First-principles data

Q: What does r²SCAN+rVV10 give for atomic N adsorbed on TiN(111), with a full layer of F in the places of the next N (coverage of 1.08 × 10¹⁴ cm⁻²) (remark: an idealized termination; a bond of the surface opens)?
A: The shortest bond from adsorbate N to surface Ti is 1.74 Å.